formula  symmetry  system  method  result
BN  F-43m  under uniaxial strain of -3% in the [111] direction  LDA  energy relative to the unstrained cell 17.39 meV/atom; uniaxial stress, positive in tension -33.03 GPa
InAl5Sb6  P3m1  -  r2SCAN  calculated smallest direct gap 0.981 eV
HfZr2NbO8  R-3m  P = 5 GPa  PET-OMat-S (machine-learned potential)  volume 11 Å³/atom
Nb2W2Mo  Cm  -  TPSS  density of states within about 0.2 eV of the Fermi level 0.509 states/eV per atom